DFT results

Task: estimate the SG4 result for a (001)-oriented surface of ScRhAs in Pnma (7.5 Å thick film).
Answer: electronic DOS in a window of about ±0.2 eV centered on the Fermi energy 0.722 states/eV per atom

Task: estimate the HSE06 result for tantalum incorporated on the zirconium sublattice in Zr₂WTiTe₈ in P1̄ (1 of 6 replaced).
Answer: electronic DOS in a window of about ±0.4 eV centered on the Fermi energy 0.361 states/eV per atom